| compound | space group | system | functional | result |
|---|---|---|---|---|
| Zr2Be4H3 | #191 | - | r²SCAN | elastic shear modulus 123 GPa; tensile modulus 284 GPa |
| Hg2ZnSe3 | #9 | neutral selenium vacancy defect | r2SCAN+rVV10 | change in net spin moment caused by a single vacancy 0.00 μ_B |